| Crystal | Space group | Case | Functional | Remark | Result |
|---|---|---|---|---|---|
| beta-Ga2O3 | No. 12 | V_O–N_O pair, charge 0, spin 1/2, on the O site with 3 Ga at a mean 1.91 Å and the O site with 4 Ga at a mean 2.01 Å, about Cs symmetry, nucleus: O with 3 Ga at 1.84 to 1.95 Å, 3.25 Å from the atom with the most spin, mean of 2 alike | DD-PBE0 on HSE06 geometries | this charge is never the stable one | isotropic hyperfine parameter a for ¹⁷O -13.1 MHz; A_dip(¹⁷O) (A∥ = A_iso + 2A_dip) -1.90 MHz; nuclear quadrupole coupling constant of ¹⁷O 4.92 MHz; net spin within the atom's Voronoi cell 0.023 electrons |
| amorphous Si3N4 with surface densities of 4.3 NH2 and 4.3 NH per nm² | - | HfI4 adsorbed on a full inhibitor layer of acetic acid (bound by AcOH + NH2* → C2H3O2* + NH3; 4.3 per nm²), 1.16 nm² cell | transition-state theory on ωB97M-V//r2SCAN+rVV10 | not checked against measurements; one patch of a glass that a learned potential made; the slab has a lower form; with estimated vibrations | Arrhenius activation energy for molecular desorption (250 °C) 1.73 eV; base-10 logarithm of the rate constant for desorption of the intact molecule in s⁻¹ at 150 °C -1.4; base-10 logarithm of the rate constant for desorption of the intact molecule in s⁻¹ at 250 °C 2.6; base-10 logarithm of the rate constant for desorption of the intact molecule in s⁻¹ at 350 °C 5.2 |
| Si | No. 227 | struck Si lattice atom, bonded to 4 Si, 144-atom cell at 0 K, kicked about 3° off [110], 37° from pointing at a bonded neighbour, on a line that passes 0.2 Å from the Si atom 3.8 Å ahead, one trajectory after a recoil of 14.3 eV | r2SCAN molecular dynamics | - | PKA displacement at t = 38.33 fs 2.50 angstrom; PKA displacement at t = 57.59 fs 3.14 angstrom; PKA displacement at t = 85.37 fs 3.59 angstrom |
| hexagonal close-packed Ti | - | V_Ti–Ag_Ti pair, in the lowest form on its migration path | r2SCAN meta-GGA | - | m_loc (solute) 0.0 μB; ΔM_tot (defective minus pristine cell) 0.3 μB |
| the gas-phase dissociation SnMe3(CH2tBu)⁺ → SnMe3⁺ + CH2tBu | - | - | ωB97M-V//ωB97X-D3(BJ) | not checked against measurements | dissociation energy D_0 1.11 eV |
| InGaZnO4 in a low-density amorphous state at 5.53 g/cm³ | - | O atom (bonded to 1 In and 2 Ga; 2.97 Å from the defect) at an O vacancy holding two H (charge +2; as one H on metal and a hydroxyl; the missing O was bonded to 1 In and 2 Ga; nearest metals Ga at 1.7 Å, In at 2.2 Å, Ga at 2.5 Å, Zn at 3.0 Å and Ga at 3.5 Å) | r2SCAN meta-GGA | such values missed their lab check; a learned potential made the glass | electric quadrupole coupling constant C_Q of the O-17 nucleus 3.81 MHz; ηQ 0.66 |
| methylated amorphous SiO2 (a model of SiOCH), with 2.8 Si-CH3 and 1.4 OH per nm² | - | reaction O-H* + Ru(PhEt)(Et-chd) → O-Ru(PhEt)(Et-chd·H)* (Ru(PhEt)(Et-chd) = (1-ethyl-1,4-cyclohexadiene)(ethylbenzene)ruthenium) at a full inhibitor layer of (dimethylamino)trimethylsilane (bound by SiMe3(NMe2) + H* → SiC3H9* + C2H7N; 0.7 per nm²), 1.45 nm² cell | optB88-vdW//r2SCAN+rVV10 | not checked against measurements; a spectator ligand has slipped on or left its metal; crowded by its periodic images; one patch of a glass that a learned potential made; the slab may have a lower form | activation energy Ea referenced to the adsorbed state 2.00 eV |
| extra Ru atom in organosilicate glass (SiCOH) with one methyl group to three Si | - | charge +2, mean over cells' lowest sites | r2SCAN meta-GGA | this method missed its lab check; the glass is a bond-switching model | shortest interatomic distance from Ru 2.07 angstrom |
| Sn-substituted InGaZnO4 (R3m, 11.1% of the In sublattice, 1.4×10²¹ cm⁻³) | - | crystal with Ga and Zn in separate layers, periodic array of neutral dopants, at the undoped r2SCAN lattice, no spin-orbit coupling | HSE06 on r2SCAN geometries | this method missed its lab check | Burstein–Moss shift ΔEBM (undoped host, rigid bands, same electron concentration) 1.341 eV; optical effective mass of the undoped host in the rigid-band approximation at the same electron concentration 0.455 m0; unscreened Drude plasma frequency of the pure host with equivalent rigid-band electron doping 2.03 eV |
| the reaction Ru(acac)2(CO)2(g) + 3 AlH3(N(CH3)3)(g) → Ru(s) + 3 AlH2(acac)(g) + 3/2 N(CH3)3(g) + 3/2 HCN(g) + 4 H2(g) | - | acac: acetylacetonate | ωB97M(2) with measured sublimation enthalpies | the same calculation in ωB97M-V missed its lab check | enthalpy change of the reaction at 298 K -1.09 eV |
| monoclinic HfO2 | P21/c | interstitial Ti, net spin 1 μB at charge -1 and 0 μB at charge -2 | HISS | the host also self-traps holes; such values missed their lab check | FWHM at 0 K of the luminescence from hole capture by a centre of charge -2 0.41 eV |
| Ga-site Sn with added H close to the a-Al2O3/a-InGa3Zn2O8 interface | - | 0.7 Å into the amorphous InGa3Zn2O8 from interface 1 | HISS | one site in one model; an unsure charge correction; not checked against measurements | dissociation energy for release of a free H atom, EF = E_VBM of a-InGa3Zn2O8 6.37 eV; dissociation energy for release of a free H atom, EF at midgap of a-InGa3Zn2O8 4.46 eV |
| Al(CH3)2ClI(a) → Al(CH3)2I(a) + Cl(a) on the Al-terminated (110) face of Al3Ti | - | - | rev-vdW-DF2 | a lower path, on which other bonds change too, may exist | dTS(Al-Cl), breaking bond 3.20 angstrom; imaginary frequency of the transition state (magnitude, rigid slab) 43 1/cm; q_Bader(ads) at the TS -0.89 e; zero-point energy contribution to the forward activation barrier -0.01 eV |
| chromium-doped ZrO2, antipolar orthorhombic phase (Pbca), 12.5% of cation sites doped, 3.12% of oxygen sites vacant as compensation | - | stress-free, one quasi-random Zr28Cr4O62 cell | r2SCAN+rVV10 | not checked against measurements | shortest lattice parameter of the pseudocubic cell 5.026 angstrom; intermediate pseudocubic lattice constant 5.047 angstrom; longest pseudocubic axis 5.208 angstrom |
| EtOH adsorbed on Mo(110), with half a layer of O in threefold hollows (2×1) | - | coverage 0.89 per nm², intact | rev-vdW-DF2 | not checked against measurements | E_ads (negative for stable adsorption) -0.96 eV |
| prereaction complex for the ligand exchange WO2Cl2(g) + Zn(C2H5)2(g) → WO2(C2H5)Cl(g) + Zn(C2H5)Cl(g) | - | singlet | ωB97X-D3(BJ) | - | Zn–Cl separation for the bond created by the reaction 4.70 angstrom; bond order (Mayer) of the Zn–Cl bond formed on going from reactants to products 0.00 |
| first saddle point along the reaction coordinate for Hf–O cleavage by H2PO4⁻ in water (HfO2 modeled as a Hf(OH)3-OHf(OH)3 cluster) | - | 3 further explicit waters, etchant at 1 mol/L, a path on which the metal first binds the new group; at this point: Hf-O forms | B3LYP-D4/C-PCM | - | distance between the central Hf and the leaving O 1.987 angstrom; unsigned wavenumber of the imaginary mode 133 1/cm; d(Hf–O) of the forming bond 2.848 angstrom; attack angle relative to the bond to the leaving group 84 degrees |
| the gas-phase reaction CoCp(C2Me2)(CO) → CoCp(C2Me2) + CO | - | C2Me2: 2-butyne | a collision-limit estimate on ωB97M-V//PBE0-D3(BJ) | not checked against measurements; unsure, as CCSD(T) disagrees; a ground state's spin is unsure | log10 of an upper bound on the high-pressure rate constant in s⁻¹ at 200 °C 12.7 |
| •N≡Ga3 center near the SiO2 interface with polar GaN surfaces | - | 1.0 Å into the GaN from interface 2, the N face, (000-1), of GaN against SiO2, total charge 0, reaction: N• + H2 → N-H + H | HISS | one path at one site in one model; the reactants have a lower arrangement; not checked against measurements | initial-state energy on the reaction path, measured from the bare neutral dangling bond and isolated H2 0.75 eV |
| oxygen vacancy with incorporated selenium near the interface of amorphous SiO2 on amorphous InGaZnO4, model 2 | - | 1.2 Å into the amorphous InGaZnO4 from interface 1 | HISS | one site in one model; its depth differs with its charge; the same calculation in HSE06 missed its lab check | ε(+2/0) − E_VBM, a-InGaZnO4 2.15 eV |
| amorphous In-Ga-Zn oxide (In:Ga:Zn = 4:1:1) | - | In atom (neighbours O at 2.13, 2.13, 2.18, 2.21 and 2.23 Å; H at 1.86 Å; nearest metal Ga at 3.13 Å; 1.86 Å from the defect) at an O vacancy holding one H (charge -1; as H on metal; the missing O was bonded to 3 In and 1 Ga; nearest metals In at 1.6 Å, In at 1.7 Å, In at 2.5 Å, In at 3.3 Å and In at 3.4 Å) | r2SCAN meta-GGA | not checked against measurements; a learned potential made the glass; it may ionize in a larger cell; metals trap two of the electrons, and in HSE06 such forms are almost never as stable as charge +1; without the cell's charged background, about 0.2 eV higher per unit of positive charge; with the core hole its sign may differ | In 1s binding energy shift in the initial-state approximation, relative to the In mean in the pristine film -0.05 eV; change in the atom's initial-state In 1s binding energy on introducing the defect 0.07 eV |
| wurtzite Al0.67Sc0.33N with 8.33% La on the cation sublattice | - | (0001) film at 0% biaxial strain, one quasi-random Al28Sc16La4N48 cell, single domain | r2SCAN+rVV10 | - | clamped-ion term e33^(0) -0.56 C/m²; relaxed-ion minus clamped-ion piezoelectric constant e33 2.96 C/m²; clamped-ion elastic modulus C33 348 GPa |
| native oxide of tungsten, modeled as amorphous WO3 with 4.1 OH per nm² | - | dimethylbis(methylcyclopentadienyl)hafnium adsorbed, 1.46 nm² cell | transition-state theory on r2SCAN+rVV10 | not checked against measurements; one patch of a glass that a learned potential made | Arrhenius activation energy for molecular desorption (250 °C) 0.88 eV; log10 of the desorption prefactor of the molecularly adsorbed species in s⁻¹ at 250 °C 17.7; base-10 logarithm of the rate constant for desorption of the intact molecule in s⁻¹ at 150 °C 7.2; base-10 logarithm of the rate constant for desorption of the intact molecule in s⁻¹ at 250 °C 9.2; base-10 logarithm of the rate constant for desorption of the intact molecule in s⁻¹ at 350 °C 10.6; base-10 logarithm of the rate constant for desorption of the intact molecule in s⁻¹ at 450 °C 11.5 |
| uncovered (111) face of iridium | - | surface Ir atom (bonded to 9 Ir, and to Cl of the adsorbate; level with the adsorbate-free surface's top heavy atom; one of 4 alike) beside reacted SiCl4 (split into Cl3Si (on Ir) and Cl (on Ir)), coverage 0.98 per nm² | PBEsol ΔSCF on r2SCAN+rVV10 geometries | its lab check passed, but had no case like this; other products may be lower | Fermi-referenced Ir 4f7/2 XPS binding energy calibrated to a single measured peak 60.47 eV; Ir 4f7/2 chemical shift referenced to the substrate's own Ir 4f7/2 line -0.34 eV |
| Ti(NH3)I2 adsorbed on N/Ti-terminated TiN(100) | - | - | rev-vdW-DF2 | this method missed its lab check | formation energy taking Ti(s), HI(g), NH3(g) and H2(g) as the reference states -4.58 eV |
| the 180° domain wall on (11-20) in wurtzite Al0.917Y0.083N | - | the armchair inversion boundary, one random arrangement of 240 sites | HSE06 on r2SCAN+rVV10 geometries | not checked against measurements | domain wall energy density 234 mJ/m²; average domain wall migration barrier per unit area for a one-step advance of a flat wall 269 mJ/m² |
| CH3NC(CH2)NCH3 adsorbate on Si-terminated RhSi(011) with the MnP structure (lattice axes b < a < c) | - | - | rev-vdW-DF2 | this method missed its lab check | formation energy E_f with respect to gaseous CH4, NH3 and H2 3.57 eV |
| wurtzite AlN with 8.33% Zn and 8.33% Ti on the cation sublattice | - | (0001) film at +2% biaxial strain, one quasi-random Al40Zn4Ti4N48 cell, single domain | DFT (PBEsol) | not checked against measurements | piezoelectric stress constant e33 2.39 C/m²; piezoelectric stress constant e31 -0.51 C/m²; piezoelectric stress constant e15 -0.16 C/m²; clamped-film piezoelectric coefficient e31,f -1.60 C/m² |
| Si4O5N2 on Si(001) | - | Si dangling bond (backed by three Si, a model of the Pb1 centre) with added OH near the interface, 1.1 Å into the Si from interface 2 | r2SCAN meta-GGA | one site in one model; shallow levels aren't counted; a lower structure may be missing | Fermi-level-independent charge state within the band gap of Si 0.00 e |
| isolated neutral V–Zn diatomic system | - | lowest electronic state found, spin-unrestricted | scalar-relativistic r2SCAN | - | 2M_S at R = 0.6 Å 3; 2M_S at R = 0.7 Å 3; 2M_S at R = 0.8 Å 3; 2M_S at R = 0.9 Å 3; 2M_S at R = 1 Å 3; 2M_S at R = 1.1 Å 5 |
| H-terminated 4H-SiC(0001) with bilayer steps | - | reaction H(g) + H* → H2(g) (abstraction by a radical) at a surface C atom at a step's edge, 2.62 nm² cell | transition-state theory on ωB97M-V//r2SCAN+rVV10 with a CCSD(T) cluster correction | r2SCAN+rVV10 missed its lab check on barriers | log10 of the rate in s⁻¹ per unoccupied site for gas-phase reactant at 1 Torr crossing the barrier at 1100 °C 4.1; log10 of the rate in s⁻¹ per unoccupied site for gas-phase reactant at 1 Torr crossing the barrier at 1350 °C 4.4; log10 of the rate in s⁻¹ per unoccupied site for gas-phase reactant at 1 Torr crossing the barrier at 1600 °C 4.5 |
| the gas-phase dissociative electron attachment e⁻ + BeBr → Be + Br⁻ | - | - | B2GP-PLYP-D3(BJ)//ωB97X-D3(BJ) | not checked against measurements | minimum energy thermochemically required for the reaction at 0 K 0.01 eV |